When a S_O-C_Si pair in alpha-quartz silica (P3221, No. 154) is calculated with r²SCAN (remark: C_Si–S_O can rearrange into a lower defect; the host may rearrange around C_Si–S_O(+2)), the (2+/+) thermodynamic transition level above the valence band edge is 0.41 eV.
When a Si_N-O_N pair in beta-silicon nitride is calculated with r²SCAN, the (2+/0) thermodynamic transition level above the valence band edge is 1.86 eV, the (0/-) thermodynamic transition level above the valence band edge is 3.26 eV and the (-/2-) thermodynamic transition level above the valence band edge is 3.78 eV.
We ran r2SCAN with HSE06 band edges on the point defect Sn_In in Cu2ScInO4 (P-3m1, No. 164) (remark: further charges may be stable) and found that its (+/0) thermodynamic transition level above the valence band edge is 2.04 eV and its (+/0) thermodynamic transition level below the conduction band edge is 0.07 eV.
We ran r²SCAN on the (001) EuCuOSe surface (P4/nmm, No. 129) (top layer Se, then 2 Cu) and found that its work function Φ is 5.88 eV.
We ran r²SCAN on the (111) Sc6Sn2O surface (Fm-3m, No. 225) (top layer a half-occupied layer of O, then Sc3Sn) and found that its surface formation energy is 0.97 J m-2.
When interstitial hydrogen diffusion in silicon carbide (SiC) (P63mc, No. 186) (4H, singly positive) is calculated with HSE, the migration barrier within the (0 0 1) plane is 0.56 eV.
When the point defect V_O in 2H-copper aluminum oxide (P63/mmc, No. 194) is calculated with r2SCAN with HSE06 band edges (remark: further charges may be stable), the number of unpaired electrons per defect of charge +2 is 0.00, the number of unpaired electrons per defect of charge +1 is 1 and the number of unpaired electrons per defect of charge 0 is 0.00.
When the (001) K2Cu3(SeO3)4 surface (P-1, No. 2) (top layer Se, then 2 O, from the bulk band edges) is calculated with r²SCAN, the E_vac − E_VBM is 6.09 eV.
We ran r²SCAN on the (010) La3Rh4Ga2Si2 surface (Immm, No. 71) (top layer La3Rh4Ga2Si2, then La3Rh4Ga2Si2) and found that its Si surface-atom displacement along the outward normal, referenced to the slab center is 0.09 Å and its Ga surface-atom displacement along the outward normal, referenced to the slab center is -0.09 Å.
When the point defect Al_Si in Ba3Si2B6O16 (P-1, No. 2) is calculated with r2SCAN with HSE06 band edges (remark: further charges may be stable), the zero-phonon transition energy for electron capture by the q = 0 defect is 5.79 eV, the relaxation energy for electron capture in charge state 0 is 1.41 eV, the average phonon energy ⟨ħω⟩ for electron trapping at a defect of charge 0 is 93 meV, the lower limit on the Huang–Rhys factor for electron capture by a center of charge 0 is 15.1, the classical NMP barrier (e⁻ capture, initial charge state 0) is 3.40 eV and the emission peak energy for radiative electron capture in charge state 0 is 4.38 eV.
When the point defect O_S in 3R-tungsten disulfide (3a (0, 0, 0.25), allowed μi giving the lowest defect ΔHf) is calculated with r2SCAN+rVV10 with HSE06 band edges, the defect formation energy ΔHD,q (q = 0, EF = EV) is 0.45 eV.
When the (001) orthorhombic perovskite terbium orthoferrite surface (top layer 2 O, then O) is calculated with r2SCAN+U (remark: 4f levels left out), the scalar surface stress ½ Tr f (positive if tensile) is 2.1 N/m.